First-principles data

formula; space group; system; expt.; functional; result
indium silver oxide (InAgO); Cmme; pressure: 2.5 GPa; -; SCAN; average DOS within approximately ±0.4 eV of the Fermi level 0.125 states/eV per atom
CdSe (cadmium selenide); Fm-3m; ε_[001] = +1.5%, uniaxial; -; WC; "average DOS within approximately ±0.2 eV of the Fermi level 0.322 states/eV per atom; avg. Fermi velocity vF 4.056 10⁵ m/s"
wurtzite lithium bromide; -; pressure: 3 GPa; LiBr (Fm-3m) at ambient pressure: band gap 7.9 eV; HSE06@PBE; theoretical minimum vertical band gap 6.363 eV
ordered Cs0.5Rb0.5VN2; F-43m; -; -; DFT-PBEsol; theoretical bandgap 0.56 eV